DFT results

At the r2SCAN+rVV10 level, NaAg2InBr6 in R3 shows an E_f of -0.9 eV atom⁻¹.
At the r²SCAN level, CaZn6Al in P4/mmm shows an E_f of -0.1 eV atom⁻¹.
At the r²SCAN level, CuZn2Ga in Cmcm shows an E_f of 0.0 eV atom⁻¹.
At the r²SCAN level, Sc5PtCu2 in I4/mcm shows an E_f of -0.5 eV atom⁻¹.
According to r²SCAN, ScZr5Cu6 in Immm has an E_f of -0.1 eV atom⁻¹.
According to r2SCAN+rVV10, K2LiLaBr6 in P21/c has an E_f of -2.0 eV atom⁻¹.
At the r²SCAN level, Ca2MgAg4Al3 in P-4m2 shows an E_f of -0.2 eV atom⁻¹.
According to r²SCAN, CaPtV2O8 in P-3m1 has an E_f of -2.2 eV atom⁻¹.
At the r²SCAN level, La5Ge2Te in I4/mcm shows an E_f of -1.0 eV atom⁻¹.
Experiment gives UBi (Fm-3m) a formation enthalpy of -73.6 kJ/mol, or -0.381 eV/atom (298 K). According to r2SCAN+rVV10, CsCl-type UBi has an E_f of -0.3 eV atom⁻¹.
According to r2SCAN+rVV10, TlAgTcBr6 in P312 has an E_f of -0.6 eV atom⁻¹.
According to r2SCAN+rVV10, Rb3KAg2Sb2 in Pm has an E_f of -0.5 eV atom⁻¹.
According to r²SCAN, SrTiAsF in P4/nmm has an E_f of -2.3 eV atom⁻¹.
According to r²SCAN, Li7O2Cl3 in I4/mmm has an E_f of -2.0 eV atom⁻¹.
At the r²SCAN level, Gd2UN4 in Pbam shows an E_f of -1.8 eV atom⁻¹.
According to r2SCAN+rVV10, C12H20Cl2CuN4O12 in P-1 has an E_f of -0.1 eV atom⁻¹.